At the B2GP-PLYP-D3(BJ)//ωB97X-D3(BJ) level, the loss of F⁻ from NiF(OH) on gas-phase electron attachment to leave neutral Ni(OH) (remark: not checked against measurements; spin-contaminated; an electronic state is unsure) shows a 0 K thermochemical limit for the reaction of 2.11 eV.
At the r2SCAN-D4//ωB97X-D3(BJ) level, the electron-attachment-induced fragmentation of vapor-phase SnBr2I into SnBrI⁻ and neutral Br (remark: not checked against measurements) shows a 0 K thermochemical limit for the reaction of -0.14 eV.
At the ωB97M-V//r2SCAN+rVV10 level, BuNH2 adsorbed on Si(100)-(2×1), with one OH and one H on each dimer, and every OH on the same side of the row (coverage 0.85 per nm², intact) (remark: not checked against measurements) shows an adsorption energy E_ads (negative = exothermic) of -0.89 eV.
According to PBE0-D3(BJ)/SMD//B3LYP-D4, Si–Si bond breaking by HF attack on Si(SiH3)F2-SiH3 in water (cluster model for Si) (2 extra explicit H2O, [etchant] = 1 M, associative pathway) (remark: this method missed its lab check; the change with temperature is unreliable) has a log10 of the per-bond transition state theory rate in s⁻¹ at 80 °C in 1 M etchant of -2.1.